Computed values

Crystal, Symmetry, Theory, Result
calcium platinum gallium silicide (Ca2Pt4Ga3Si), "P-4m2, #115", r2SCAN, states at Fermi level with spin-orbit coupling 0.46 per eV per atom
ZrFeRhGa, F-43m, r2SCAN, net magnetic moment 0.00 μB per atom
intermetallic Zr3TiRu4, "Pmmm, #47", r2SCAN, field gradient Vzz (Ti) -0.68 ×10²¹ V/m²; field gradient's asymmetry (Ti) 0.31; quadrupole coupling size (Ti) 4.03 MHz; highest NQR line (Ti) 0.856 MHz
intermetallic GdHg, "Pm-3m, #221", r2SCAN, permittivity at 633 nm (ε1) -5.5; permittivity at 633 nm (ε2) 15
intermetallic Zr2CrIn, "P4/mmm, #123", r2SCAN, "electrons per atom (filled shells, In 5p) 2.4; band centre from the Fermi level (filled shells, In 5p) -2.61 eV"
Ca2CuHfSe5, Cmc21, r2SCAN, states at the Fermi level per eV per atom of its element (Ca 3d) 0.038; states at the Fermi level per eV per atom of its element (Cu 3d) 0.62; states at the Fermi level per eV per atom of its element (Hf 5d) 0.15; states at the Fermi level per eV per atom of its element (Se 4p) 0.43
C7H6CuIN4, "C2, #5", r2SCAN+rVV10, shear modulus 7.1 GPa; Young's modulus 18.8 GPa; Poisson ratio 0.32; density 2.48 g/cm³; hydrostatic bulk modulus 16.2 GPa; universal anisotropy index 3.4
intermetallic BaSr2Mg2In2, "R-3m, #166", r2SCAN, absorption of a small sphere in water (400 to 700 nm) 20 μm²/μm³; absorption of a small sphere in water (700 to 1350 nm) 5.1 μm²/μm³
intermetallic Zr3Ga3Al, "C2/m, #12", r2SCAN, elastic constant (C46) -3.8 GPa
YRuRh2C, P4/mmm, r2SCAN, states at the Fermi level per eV per atom of its element (Y 4d) 0.069; states at the Fermi level per eV per atom of its element (Ru 4d) 0.94; states at the Fermi level per eV per atom of its element (Rh 4d) 1.09; states at the Fermi level per eV per atom of its element (C 2p) 0.091
C10H5FN2, "P-1, #2", r2SCAN+rVV10 shifted to the HSE06 gap, refractive index at long wavelengths 1.91; electronic permittivity 3.64; refractive index at 589 nm 2.05; birefringence at long wavelengths 0.759; birefringence at 589 nm 1.011; onset of direct absorption at 1 per μm 3.16 eV
CaMnIn4O8, R3m, r2SCAN+U, mean Bader basin volume (Ca) 13.1 Å³; mean Bader basin volume (Mn) 10.0 Å³; mean Bader basin volume (In) 12.8 Å³; mean Bader basin volume (O) 14.7 Å³
rubidium barium zinc fluoride (RbBaZnF6), "Imma, #74", r2SCAN, field gradient Vzz (Rb) -6.82 ×10²¹ V/m²; field gradient's asymmetry (Rb) 0.30; quadrupole coupling size (Rb) 22.0 MHz; highest NQR line (Rb) 11.2 MHz; field gradient Vzz (Ba) -10.4 ×10²¹ V/m²; field gradient's asymmetry (Ba) 0.01
intermetallic YCo2Al3, "Imma, #74", r2SCAN, "electrons per atom (filled shells, Y 4d) 2.1; band centre from the Fermi level (filled shells, Y 4d) -2.36 eV; electrons per atom (filled shells, Co 3d) 7.9; band centre from the Fermi level (filled shells, Co 3d) -2.13 eV; electrons per atom (filled shells, Al 3p) 2.4; band centre from the Fermi level (filled shells, Al 3p) -3.48 eV"
hafnium niobium carbide (Hf2NbC2), "C2/c, #15", r2SCAN, plasma frequency 3.61 eV; rms Fermi velocity 4.49 ×10⁵ m/s; resistivity times mean free path 17.8 ×10⁻¹⁶ Ω m²; lowest plasma frequency 3.09 eV; highest plasma frequency 4.21 eV; resistivity times mean free path along best axis 13.7 ×10⁻¹⁶ Ω m²
tantalum zinc silicide (Ta4ZnSi), "P4/mcc, #124", r2SCAN, volume 16.2 Å³ per atom
CaTaAsO6, "P-31c, #163", r2SCAN, elastic constant (C11) 286 GPa; elastic constant (C12) 138 GPa; elastic constant (C13) 60.2 GPa; elastic constant (C33) 125 GPa; elastic constant (C44) 47.7 GPa; elastic constant (C15) 16.7 GPa
intermetallic YNb2Fe9, "R-3m, #166", r2SCAN, shear modulus 87.9 GPa; Young's modulus 221 GPa; Poisson ratio 0.26; density 7.68 g/cm³; hydrostatic bulk modulus 150 GPa; universal anisotropy index 0.11
Ag2GeTe2S, "Cmc2_1, #36", r2SCAN+rVV10, hole mass (along a) 0.49 m_e; hole mass (along c) 1.1 m_e; hole mass (along b) 1.8 m_e
tantalum nickel antimonide (Ta3Ni5Sb5), "C2, #5", r2SCAN, mean Bader charge (Ta) 1.31 e; mean Bader charge (Ni) -0.65 e; mean Bader charge (Sb) -0.14 e
niobium platinum silicide (Nb2PtSi2), "C2/m, #12", r2SCAN, states at the Fermi level per eV per atom of its element (Nb 4d) 0.37; states at the Fermi level per eV per atom of its element (Pt 5d) 0.086; states at the Fermi level per eV per atom of its element (Si 3p) 0.046
HoMoO4Cl, "C2/m, #12", r2SCAN, elastic constant (C11) 158 GPa; elastic constant (C12) 45.2 GPa; elastic constant (C13) 70.1 GPa; elastic constant (C22) 167 GPa; elastic constant (C23) 29.3 GPa; elastic constant (C33) 132 GPa
Cu2C2N3H2Br2, "C2/c, #15", r2SCAN, "electrons per atom (filled shells, Cu 3d) 9.6; band centre from the valence band top (filled shells, Cu 3d) -1.69 eV; electrons per atom (filled shells, C 2p) 2.5; band centre from the valence band top (filled shells, C 2p) -6.52 eV; electrons per atom (filled shells, N 2p) 3.6; band centre from the valence band top (filled shells, N 2p) -5.96 eV"
intermetallic LaPdAl4, "Cmcm, #63", r2SCAN, unscreened plasma energy of free electrons 4.11 eV; least unscreened plasma energy over polarisations 3.13 eV; lowest plasmon 14.11 eV; plasmonic quality −ε1/ε2 at 633 nm 0.21; sunlight absorbed by an opaque piece 37 %; daylight through a 10 nm film 19 %